Simulation summary

Q: What does DFT (PBEsol) give for substitutional tantalum on the magnesium site (Ta_Mg) in spinel Mg2O4V (1/8 substitution)?
A: The ΔE_sub is 1.73 eV.

Task: estimate the DFT (PBEsol) result for substitutional carbon on the nitrogen site (C_N) (site 3 of 3) in Hf5N6Nb (space group P-6m2) (1/24 substitution).
Answer: ΔE_sub 1.37 eV